Compound  Symmetry  System  Functional  Remark  Result
Mg4RhAg3  #123  compare: elements  RPBE  -  V0 (RPBE) 18.32 Å^3/atom; RPBE enthalpy of formation ΔHf at 0 K -0.306 eV/atom
Sr24Ti7O36(CO4)  #119  -  r²SCANh  -  calculated density 4.81 g/cm3; E_hull (compound itself excluded from the hull) 79 meV per atom
PtCuSn2  P-3m1  -  r²SCAN+rVV10  -  V/N 19.2 Å^3/atom
CuCrF6  R-3  -  r²SCAN+U  -  G-modulus 49 GPa; E 114 GPa
Ga2SiSe  I-42d  interstitial B  r²SCAN, against HSE06's band edges  -  donor CTL below the CB minimum 0.66 eV; acceptor ionization energy 1.19 eV; min(ET − EV, EC − ET) for the deepest defect level 0.66 eV
HfTeSe  #156  -  rev-vdW-DF2  -  magnetization M 0.00 μ_B/atom
CuAu-ordered In0.5Al0.5As  -  -  r²SCAN+rVV10  -  V/N 25.2 Å^3/atom
TaPd  #129  -  r2SCAN  -  G-modulus 78 GPa; E 210 GPa
VNi15Al4  #166  -  r2SCAN  -  bulk modulus K 211 GPa
Sr2Pd2Sn  #15  -  r²SCAN+rVV10  -  G-modulus 24 GPa; E 63 GPa
Pb6SiO8(110) surface  #216  -  band alignment in G0W0 (on r²SCAN's bands)  the crystal distorts in a learned potential  G₀W₀ ionisation potential (IP) 6.17 eV; depth of the G0W0 quasiparticle conduction band edge below the vacuum level 2.56 eV; one-shot GW hole barrier ΔEv from TiO2 (rutile) -2.01 eV; G_0W_0 min(CBO, VBO) vs. rutile TiO2 -2.01 eV; electron barrier height Φe from rutile-phase TiO2 for the most stable surface in G0W0 2.22 eV
CoTi4Se8  #12  -  r2SCAN  the magnetic order is undecided  site magnetic moment (max.) 1.90 Bohr magnetons; saturation magnetization 0.06 T; absolute value of the spin polarization at EF 28 %; energetic preference for ferromagnetism over the lowest-lying alternative ordering 3 meV per magnetic atom
TiV4W  #12  -  r2SCAN  -  bulk modulus K 155 GPa
AgAlSiSe4(110) surface  #82  -  r²SCAN+rVV10  -  surface energy γ 0.60 J/m^2
ordered AgGaSe0.5S1.5  #5  beryllium replacing gallium  r²SCAN, against HSE06's band edges  -  donor CTL below the CB minimum 1.95 eV; acceptor ionization energy 0.08 eV; min(ET − EV, EC − ET) for the deepest defect level 0.08 eV
Y2Pd4P3  I-4m2  -  r2SCAN  -  computed bandgap 0.00 eV